First-principles data

amorphous InGaZnO4, In atom (bonded to 5 O; 2.52 Å from the defect) at interstitial H (charge +1; as a hydroxyl; nearest metals In at 2.3 Å, Ga at 2.4 Å, In at 2.5 Å, Ga at 2.6 Å and Ga at 2.9 Å) / LAK on r2SCAN geometries (remark: such values missed their lab check, which had only other elements; a learned potential made the glass) / ¹¹⁵In quadrupole coupling C_Q (eQV_zz/h): 97 MHz
alpha-quartz SiO2 (space group P3221), P on Si's site next to a vacancy of O, net spin 0 μB at charge +1 and 1 μB at charge 0, in a metastable form at charge 0 / DD-r2SCAN (remark: one vibration describes it poorly; such values missed their lab check) / Huang-Rhys parameter for charge state +1, from the relaxed geometry of charge state 0: 97 / effective phonon energy at charge +1, +1/0 configuration coordinate: 22 meV / Huang-Rhys parameter for charge state 0, from the relaxed geometry of charge state +1: 100 / effective phonon energy at charge 0, +1/0 configuration coordinate: 22 meV / emission bandwidth at 0 K for hole capture by a center of charge 0: 0.64 eV
reconstruction of the clean β-phase Si3N4 (0001) face, with 2.7 N removed per nm² and 3 Cl put in place of each, 1.50 nm² slab cell / r2SCAN+rVV10 (remark: a rebuilt layer, which a real surface needn't reach) / mean net atomic charge (Bader) of added Cl with 1 Si neighbors: -0.77 e / mean Cl-Si bond distance for added Cl coordinated to 1 Si: 2.025 Å
gaseous ZrI2⁻, doublet, anion of: zirconium diiodide / ωB97X-D3(BJ) (remark: a ground state's spin is unsure) / Hirshfeld charge of the zirconium atom: -0.26 e / Hirshfeld charge per I atom: -0.37 e / spin population (Hirshfeld) of the zirconium atom: 0.99 / Hirshfeld spin population on each I atom: 0.01
diamond cubic Si, substitutional Sn adjacent to substitutional N, charge 0, spin 1/2, about C3v symmetry, nucleus: Si with 4 Si at 2.34 to 2.36 Å, 3.94 Å from the atom with the most spin, mean of 3 alike / DD-PBE0 on HSE06 geometries (remark: the isotropic part lacks core polarization) / A_iso(²⁹Si): -18.1 MHz / ²⁹Si anisotropic hyperfine parameter b (with A∥ = a + 2b): -2.18 MHz
neutral P atom interacting with a neutral Co atom in vacuum, most stable electronic state found, E = 0 for the dissociated atoms / scalar-relativistic r2SCAN (remark: not checked against measurements; r2SCAN's free Co atom has a configuration that isn't the lowest in CCSD(T)) / interaction energy at a separation of 0.8 Å: 152.8 eV / interaction energy at a separation of 0.9 Å: 87.93 eV / interaction energy at a separation of 1 Å: 52.30 eV / interaction energy at a separation of 1.1 Å: 32.02 eV / interaction energy at a separation of 1.2 Å: 19.38 eV / interaction energy at a separation of 1.3 Å: 11.05 eV
clean Mo(110) surface, reaction MoO2Cl2 → MoO2Cl* + Cl* at a full inhibitor layer of methanesulfonic acid (bound by MeSO3H → CH3SO3* + ½ H2; 5.9 per nm²), supercell area 1.54 nm², p_gas = 10 Pa / transition-state theory on r2SCAN+rVV10 (remark: not checked against measurements; from a constrained structure, not a true saddle; includes a rearrangement of the surface; the inhibitors move aside, over an unknown barrier; the product can fall back, so it assumes a further step that takes 1 s; the top may be a constrained point on the way into the layer; with estimated vibrations) / log10 of the net turnover frequency in s⁻¹ at 250 °C, neglecting competing reactions: -16.7 / log10 of the net turnover frequency in s⁻¹ at 400 °C, neglecting competing reactions: -16.2 / log10 of the net turnover frequency in s⁻¹ at 550 °C, neglecting competing reactions: -15.8
non-polar orthorhombic (Pbcn) HfO2 with uncompensated vacancies on 3.12% of the O sites, Hf32O62 supercell, cell shape and volume relaxed to zero stress / r2SCAN+rVV10 / crystal volume per cation-sublattice site: 36.14 Å3
hydroxylated α-Al2O3(0001) surface with 15.3 bridging OH groups per nm², F atom (bonded to Al; accepting 2 H bonds from O) of intact adsorbed AlMe2F, at a coverage of 0.73/nm² / PBEsol ΔSCF on r2SCAN+rVV10 geometries (remark: its lab check passed, but had no case like this) / EB(F 1s) (adsorbate-free surface E_vac = 0, calibrated to one experimental line): 689.40 eV
(Zn, Ti) co-doped layered hexagonal GaN with 12.5% Zn and 12.5% Ti on the cation sites, layers held flat, zero pressure, one Ga36Zn6Ti6N48 SQS / r2SCAN+rVV10 (remark: not checked against measurements) / a lattice parameter: 3.331 Å / c lattice parameter: 4.647 Å
F-terminated m-ZrO2(-111) (18.0 F nm⁻²), reaction ZrCl* + F* + SiCl4(g) → ZrCl2* + SiFCl3(g) at a top Zr atom (originally bonded to already come out onto the surface, 6.4 Å from its site, and has 6 F), rebuilt surface structure, A_cell = 1.33 nm² / ωB97M-V//r2SCAN+rVV10 (remark: not checked against measurements; the surface has many rebuilt forms, and lower ones may exist; the surface is metastable, as it has a lower form) / energy of reaction for ligand uptake: -0.26 eV
electron-induced dipolar dissociation of gaseous GaCl2(NH3) into Cl⁻ and GaCl(NH3)⁺ / r2SCAN-D4//ωB97X-D3(BJ) (remark: not checked against measurements) / thermochemical onset at 0 K: 7.17 eV